Simulation summary

Calculations on As1 Co2 Ge1 Th1 (001) [No. 107] with RPBE (remark: on the Th side of (001), nearest to Ge) yield a RPBE energy of N2 fragments coadsorbed on neighboring sites of -1.55 eV.
Calculations on Br2 La1 Lu1 O2 [No. 51] with r²SCAN yield a volumetric mass density of 6.40 g/cm3, a decomposition energy ΔE_d (compound minus competing phases) of 33 meV atom⁻¹ and an E_coh of 5.96 eV atom⁻¹.
With RPBE adsorption energies and vibrations in a desorption rate by detailed balance, we obtain for Re(0001)-supported Pt3In with an applied strain of −1% at 200 °C a desorption temperature of 168 K.
With r²SCAN, we obtain for Ce1 Ge1 Ru1 (001) [No. 129] a work function φ of 2.2 eV.
With r²SCAN+rVV10, we obtain for KLaBe4N4 [P4/nbm] a volumetric mass density of 3.62 g/cm3, a decomposition energy ΔE_d (compound minus competing phases) of -34 meV atom⁻¹ and an E_coh of 5.19 eV atom⁻¹.
With r²SCAN, we obtain for In1 Mg1 Ni2 Y4 [No. 38] (remark: the magnetic order is undecided) a largest atomic magnetic moment of 0.35 μ_B, a μ_0M of 0.00 T, an abs((N_↑ − N_↓)/(N_↑ + N_↓)) at E_F of 0.0 % and an energy of the lowest non-ferromagnetic order relative to the ferromagnetic state of -2 meV per magnetic atom.
Calculations on the (10-11) surface of BaZnSi [P63/mmc] with PBE yield a surface energy per unit area of 0.7 J/m².
Calculations on Cs2CdCl4 [I4/mmm] with LDA yield a net magnetization of 0.0 μB per atom.
With LDA, we obtain for Cu6 Ga4 S9 [No. 8] an average volume per atom of 17 A^3/atom.
Calculations on the (310) surface of Ca2DySi3 [Pnma] with r²SCAN yield a surface energy per unit area of 0.9 J/m².
With VASP (PBEsol with hybrid band edges), we obtain for SnS (dopant: Na, doping density: 10^18.6/cm³, growth: 400 °C at anion share 0.9) a log10 of the hole concentration in cm⁻³ of 18.83, an acceptor level measured from the valence-band edge of 0.00140 eV and a thermodynamic supersaturation of -0.367 eV.
Calculations on AlN: AlN with 1 Ge added, and 1 Al and 2 N removed, in charge state −1, structure 4ad552 with our DFT code (PBEsol) yield an E_rel (start = 0) of -0.71 eV.
With r²SCAN, we obtain for Cs2ZrF6 [P-3m1] a heat of formation of -3.7 eV atom⁻¹.
Calculations on SmVB4 [Pbam] with r²SCAN yield a bulk elastic modulus of 209 GPa.
With PBE, we obtain for the (110) surface of CsBaPt4 [F-43m] a work function φ of 2.5 eV.
With HSE06, we obtain for Cs3 F2 O6 Tl1 V2 [No. 11] a calculated VBM–CBM gap of 5.0 eV.